Calculated properties

Formula & System & Theory & Remark & r(Ge-O) [angstrom] & Minimum Ge–Ge bond length [angstrom] & Longest Ge–Ge bond [angstrom] & Ge(surface)-F(adsorbate) bond distance [angstrom] \\
\hline
Ge(100)(2×1) with 0.5 ML OH and 0.5 ML H paired on each dimer, with OH confined to one side of the row & surface Ge atom (bonded to O and 2 Ge, and to F of the adsorbate; 1.5 Å below the adsorbate-free surface's top heavy atom) beside reacted NF3 (split into F2N (on Ge) and F (on Ge)), coverage 0.78 per nm² & r²SCAN+rVV10 & other products may be lower & 1.82 & 2.45 & 2.46 & 1.76 \\